DFT results

Q: What does r²SCAN+rVV10 give for Bi2Sb2Po3Se3 [R3m]?
A: The energy above the convex hull is 1 meV atom⁻¹, the cohesive energy per atom is 2.86 eV per atom, the ρ_calc is 7.99 g cm⁻³ and the formation energy per atom including spin-orbit coupling is -0.177 eV per atom.

Q: What does r2SCAN meta-GGA give for Mg1 O3 Ti1 [P-1]?
A: The hole mass mh at 10° off the b-axis is 2.1 m0, the hole mass 14° off [10−1] is 3.4 m0 and the hole mass 14° off [1−11] is 7.4 m0.

Q: What does r2SCAN meta-GGA give for Cl9 Cu2 K3 [P-3m1]?
A: The principal EFG component Vzz at the Cu site is 0.24 ×10²¹ V/m², the asymmetry parameter η of the Cu EFG tensor is 0.00, the magnitude of CQ(Cu) is 1.29 MHz and the highest pure quadrupole resonance frequency of copper is 0.647 MHz.

Task: estimate the r2SCAN meta-GGA result for recoil-free γ-ray resonance absorption by tin-119 in Mn1 O4 Sn1 Zn1 [Imma].
Answer: Sn IS vs. CaSnO3 or SnO2 0.30 mm/s, quadrupolar splitting for Sn 0.84 mm/s, principal EFG component Vzz at the Sn site -9.49 ×10²¹ V/m² and asymmetry parameter η of the Sn EFG tensor 0.67

Q: What does HSE06 hybrid DFT give for ordered Rb3As0.5P0.5 [P-6m2]?
A: The theoretical Eg^dir is 0.62 eV and the theoretical band-gap energy (incl. SOC) is 0.44 eV.

Q: What does r2SCAN meta-GGA give for Cs1 F4 Mg1 Rb1 [I4mm]?
A: The valence-band hole effective mass within the ab plane is 2.0 m0 and the m*h,∥c is 45 m0.

Task: estimate the HSE06 hybrid DFT result for Cs2 Np3 Pb1 S8 [R3m].
Answer: theoretical Eg^dir 2.32 eV

Q: What does r2SCAN meta-GGA give for Ag3 Au1 Sr2 [Cm]?
A: The plasma energy ħω_p is 4.39 eV, the root mean square (RMS) electron velocity on the Fermi surface is 7.55 ×10⁵ m/s, the figure of merit ρ0λ is 20.0 ×10⁻¹⁶ Ω m², the ħω_p,min is 3.91 eV, the maximum plasma frequency is 4.87 eV and the resistivity × MFP along the best axis is 16.4 ×10⁻¹⁶ Ω m².

Q: What does r²SCAN+rVV10 give for HgC3NH4Cl2 [P-1]?
A: The C11 is 26.1 GPa, the C12 is 7.3 GPa, the C13 is 5.7 GPa, the C22 is 22.1 GPa, the C23 is 14.5 GPa and the C33 is 31.9 GPa.

Q: What does r²SCAN+rVV10 give for Cl1 Np1 O2 [P2_1/m]?
A: The minimum neptunium–oxygen bond distance d_min is 2.02 Å and the minimum neptunium–chlorine bond distance d_min is 2.78 Å.

Task: estimate the r2SCAN meta-GGA result for Sn1 Sr1 Zn1 [P6_3/mmc].
Answer: dip position in the reflection spectrum 440 nm and reflectance at the dip minimum 36 %

Q: What does r²SCAN+rVV10 give for Tl3AcPu2Se6 [C2/m]?
A: The magnitude of the Pu spin magnetic moment with spin-orbit coupling is 4.64 μB.

Q: What does r²SCAN shifted to the HSE06 gap give for Ca1 O3 S1 [Ama2]?
A: The refractive index at 589 nm for light polarized along a is 1.78, the n (E ∥ b, λ = 589 nm) is 1.65 and the n (E ∥ c, λ = 589 nm) is 1.76.

Q: What does r2SCAN meta-GGA give for As2 Cu1 Ir1 La2 O2 [P-4m2]?
A: The total DOS at the Fermi energy calculated with SOC is 0.38 per eV per atom.

Q: What does r2SCAN meta-GGA give for Rh1 V8 [I4/mmm]?
A: The principal EFG component Vzz at the Rh site is 8.40 ×10²¹ V/m² and the asymmetry parameter η of the Rh EFG tensor is 0.00.

Task: estimate the r2SCAN meta-GGA result for Ca1 Cu4 Rh2 [I4/mmm].
Answer: D(EF) 0.52 per eV per atom